First-principles data

Within HSE06-D3(BJ)//r2SCAN+rVV10, the reaction O-H* + SiMe2Cl2 → O-SiMe2Cl* + HCl (first ligand exchange) on a-SiO₂ surface with an areal OH density of 4.1 × 10¹⁴ cm⁻² (lateral cell size 1.45 nm²) (remark: one patch of a glass that a learned potential made) is found to have a theoretical pre-reaction bandgap of the thin slab with surface states included of 7.32 eV, an E_HOMO − E_vac of the slab before the reaction step of -9.09 eV, a pre-reaction slab LUMO (vs. vacuum) of -1.78 eV, a theoretical thin-slab band gap including surface states at the transition state of 5.87 eV, a theoretical thin-slab Eg including surface states after reaction and desorption of any gaseous byproduct of 6.84 eV and a slab HOMO energy vs. vacuum after reaction (any gas-phase product removed) of -8.20 eV. Within HSE06-D3(BJ)//r2SCAN+rVV10, the etch step H2O2(g) → H2O (near the surface, with no covalent bond to it) + O (on the site's neighbour Si and a further Si), with the surface's Si-Si parted (the first reaction of H2O2 near the C-Si back bond of (*Si)2(*SiH)CH; C in place of the reacting Si atom) on H-terminated Si(100)-(2×1) (one H per dimer atom) (1.18 nm² slab model) (remark: its k-points omit Γ, so the gap may be too wide) is found to have a theoretical pre-reaction bandgap of the thin slab with surface states of 2.08 eV, an E_HOMO − E_vac of the slab before reaction of -5.43 eV, an E_LUMO (slab, before reaction, vs. vacuum) of -3.35 eV, a theoretical band gap of the thin slab at the transition state, including surface states of 1.82 eV and a theoretical bandgap of the thin slab with surface states in the adsorbed-product configuration of 2.22 eV.